Crystal, System, Method, Remark, Passivation reaction energy (negative if exothermic) exchanging atoms with grey As and Si (Fermi level at mid-gap of Si) [eV]
"dangling-bond Si atom (neighbours: two N, one O) exchanged for As, near the interface of Si4O5N2 on Si(001)", 1.9 Å into the amorphous Si4O5N2 from interface 1, HISS, one site in one model; not checked against measurements, 2.04